First-principles data

| Formula | Symmetry | Theory | First-neighbor distance r(Zn–Zn) [Å] | Closest Ni–Zn contact distance [Å] | Closest Mn–Ni contact distance [Å] |
|---|---|---|---|---|---|
| MnNi4Zn7 | P-1 | r2SCAN meta-GGA | 2.46 | 2.48 | 2.54 |